First-principles data

A Zn atom (bonded to 5 O; 3.62 Å from the defect) at an O vacancy with one H 3.9 Å away (charge -1; as H on metal; the missing O was bonded to 1 In, 2 Ga and 1 Zn; the metals nearest to the vacant site are Ga at 1.8 Å, In at 2.0 Å, In at 2.2 Å, Zn at 2.5 Å and In at 3.2 Å) in amorphous In-Ga-Zn oxide (In:Ga:Zn = 1:2:1) was studied in LAK on r²SCAN geometries (remark: such values missed their lab check; a learned potential made the glass; the structure isn't a minimum in HSE06; metals trap two of the electrons, and in HSE06 such forms are almost never as stable as charge +1), where its quadrupole coupling C_Q of ⁶⁷Zn equals 19.1 MHz.

Within G0W0@ωB97X-D3(BJ)//ωB97X-D3(BJ), gaseous PdCl2 (name: palladium dichloride) (remark: not checked against measurements) is found to have a binding energy of occupied level 7 (counted from the highest, with levels of like energy grouped) of 12.0 eV, a binding energy of occupied level 8 (counted from the highest, with levels of like energy grouped) of 12.2 eV, a binding energy of occupied level 9 (counted from the highest, with levels of like energy grouped) of 12.3 eV, a binding energy of occupied level 10 (counted from the highest, with levels of like energy grouped) of 12.5 eV, a binding energy of occupied level 11 (counted from the highest, with levels of like energy grouped) of 12.6 eV and a binding energy of occupied level 12 (counted from the highest, with levels of like energy grouped) of 13.0 eV.